compound; symmetry; method; result
NiPt2Zn4; #166; r2SCAN meta-GGA; "mean Bader basin volume (Ni) 11.8 Å³; mean Bader basin volume (Pt) 21.0 Å³; mean Bader basin volume (Zn) 12.2 Å³"
EuCuO2; #166; r²SCAN+U; "mean Bader basin volume (Eu) 15.8 Å³; mean Bader basin volume (Cu) 20.4 Å³; mean Bader basin volume (O) 14.6 Å³"
Tl3InS3; #11; r²SCAN+rVV10; "mean Bader basin volume (Tl) 31.3 Å³; mean Bader basin volume (In) 15.2 Å³; mean Bader basin volume (S) 25.6 Å³"
CrNb2Te6; #12; r²SCAN+rVV10; "mean Bader basin volume (Cr) 12.0 Å³; mean Bader basin volume (Nb) 15.6 Å³; mean Bader basin volume (Te) 33.2 Å³"
C11H10F3IN2O3S; P-1; r²SCAN+rVV10; "mean Bader basin volume (C) 10.1 Å³; mean Bader basin volume (H) 6.1 Å³; mean Bader basin volume (O) 18.3 Å³; mean Bader basin volume (N) 13.0 Å³; mean Bader basin volume (S) 4.8 Å³; mean Bader basin volume (I) 39.5 Å³"
C13H12N2O5; #2; r²SCAN+rVV10; "mean Bader basin volume (C) 9.1 Å³; mean Bader basin volume (H) 6.1 Å³; mean Bader basin volume (O) 16.0 Å³; mean Bader basin volume (N) 8.3 Å³"
Ca2Ni4GeP3; #115; r2SCAN meta-GGA; "mean Bader basin volume (Ca) 12.2 Å³; mean Bader basin volume (Ni) 12.9 Å³; mean Bader basin volume (Ge) 15.8 Å³; mean Bader basin volume (P) 18.2 Å³"
Ba2PdPaO6; #123; r2SCAN meta-GGA; "mean Bader basin volume (Ba) 23.3 Å³; mean Bader basin volume (Pd) 12.2 Å³; mean Bader basin volume (Pa) 15.1 Å³; mean Bader basin volume (O) 13.6 Å³"
Sr2NiZn3Ga4; #115; r2SCAN meta-GGA; "mean Bader basin volume (Sr) 18.8 Å³; mean Bader basin volume (Ni) 17.9 Å³; mean Bader basin volume (Zn) 18.9 Å³; mean Bader basin volume (Ga) 20.9 Å³"
Zr9Mo4Fe; P63/mmc; r2SCAN meta-GGA; "mean Bader basin volume (Zr) 18.7 Å³; mean Bader basin volume (Mo) 22.8 Å³; mean Bader basin volume (Fe) 22.9 Å³"
BaPdP; #14; r²SCAN+rVV10; "mean Bader basin volume (Ba) 27.4 Å³; mean Bader basin volume (Pd) 22.2 Å³; mean Bader basin volume (P) 25.0 Å³"
InGa3Sn; #2; r2SCAN meta-GGA; "mean Bader basin volume (In) 25.1 Å³; mean Bader basin volume (Ga) 19.4 Å³; mean Bader basin volume (Sn) 27.4 Å³"
TiMnNi2Pt2Al2; #115; r2SCAN meta-GGA; "mean Bader basin volume (Ti) 9.0 Å³; mean Bader basin volume (Mn) 10.5 Å³; mean Bader basin volume (Ni) 14.4 Å³; mean Bader basin volume (Pt) 24.4 Å³; mean Bader basin volume (Al) 6.3 Å³"
CoFeTa4O12; #65; r²SCAN+U; "mean Bader basin volume (Co) 9.3 Å³; mean Bader basin volume (Fe) 9.5 Å³; mean Bader basin volume (Ta) 9.0 Å³; mean Bader basin volume (O) 12.8 Å³"
ThTc2Si2; #139; r2SCAN meta-GGA; "mean Bader basin volume (Th) 21.4 Å³; mean Bader basin volume (Tc) 18.4 Å³; mean Bader basin volume (Si) 15.4 Å³"
Sr2Ag4In5; #69; r2SCAN meta-GGA; "mean Bader basin volume (Sr) 21.6 Å³; mean Bader basin volume (Ag) 25.4 Å³; mean Bader basin volume (In) 27.1 Å³"
DyFeO3; Pnma; r²SCAN+U; "mean Bader basin volume (Dy) 12.9 Å³; mean Bader basin volume (Fe) 7.3 Å³; mean Bader basin volume (O) 12.0 Å³"
Mn3Fe2Sb(PO4)6; P1; r²SCAN+U; "mean Bader basin volume (Mn) 7.8 Å³; mean Bader basin volume (Fe) 11.6 Å³; mean Bader basin volume (Sb) 8.7 Å³; mean Bader basin volume (P) 2.8 Å³; mean Bader basin volume (O) 15.3 Å³"
Ba2Cu3ZnGe4; #115; r2SCAN meta-GGA; "mean Bader basin volume (Ba) 24.5 Å³; mean Bader basin volume (Cu) 16.4 Å³; mean Bader basin volume (Zn) 16.1 Å³; mean Bader basin volume (Ge) 22.2 Å³"
C17H16O2; #4; r²SCAN+rVV10; "mean Bader basin volume (C) 10.0 Å³; mean Bader basin volume (H) 6.2 Å³; mean Bader basin volume (O) 16.6 Å³"
Sc4Rh; #87; r2SCAN meta-GGA; "mean Bader basin volume (Sc) 18.4 Å³; mean Bader basin volume (Rh) 34.2 Å³"
PbHgCl4; #15; r²SCAN+rVV10; "mean Bader basin volume (Pb) 23.0 Å³; mean Bader basin volume (Hg) 21.5 Å³; mean Bader basin volume (Cl) 29.2 Å³"
Ba(SCN)2; C2/c; r2SCAN meta-GGA; "mean Bader basin volume (Ba) 26.4 Å³; mean Bader basin volume (C) 11.1 Å³; mean Bader basin volume (N) 20.5 Å³; mean Bader basin volume (S) 31.7 Å³"
Eu2RhPdGa4; Amm2; r2SCAN meta-GGA; "mean Bader basin volume (Eu) 20.1 Å³; mean Bader basin volume (Rh) 21.6 Å³; mean Bader basin volume (Pd) 21.5 Å³; mean Bader basin volume (Ga) 19.3 Å³"
Ca4PbS5; #12; r2SCAN meta-GGA; "mean Bader basin volume (Ca) 13.5 Å³; mean Bader basin volume (Pb) 23.7 Å³; mean Bader basin volume (S) 32.3 Å³"
Rb2AgMoBr6; #166; r²SCAN+U+rVV10; "mean Bader basin volume (Rb) 30.6 Å³; mean Bader basin volume (Ag) 18.5 Å³; mean Bader basin volume (Mo) 15.0 Å³; mean Bader basin volume (Br) 36.6 Å³"
Li2RhGe2; #166; r2SCAN meta-GGA; "mean Bader basin volume (Li) 3.3 Å³; mean Bader basin volume (Rh) 21.6 Å³; mean Bader basin volume (Ge) 20.1 Å³"
La5Ir2O12; #12; r2SCAN meta-GGA; "mean Bader basin volume (La) 19.0 Å³; mean Bader basin volume (Ir) 12.2 Å³; mean Bader basin volume (O) 14.5 Å³"
C15H16O4; #4; r²SCAN+rVV10; "mean Bader basin volume (C) 9.4 Å³; mean Bader basin volume (H) 6.5 Å³; mean Bader basin volume (O) 15.9 Å³"
Mg2Ag3Ga3; #47; r2SCAN meta-GGA; "mean Bader basin volume (Mg) 6.0 Å³; mean Bader basin volume (Ag) 21.8 Å³; mean Bader basin volume (Ga) 20.5 Å³"
RbLi4Ag3F12; Im-3; r2SCAN meta-GGA; "mean Bader basin volume (Rb) 19.8 Å³; mean Bader basin volume (Li) 3.0 Å³; mean Bader basin volume (Ag) 14.4 Å³; mean Bader basin volume (F) 12.9 Å³"
Nb5Mo; #65; r2SCAN meta-GGA; "mean Bader basin volume (Nb) 17.2 Å³; mean Bader basin volume (Mo) 19.2 Å³"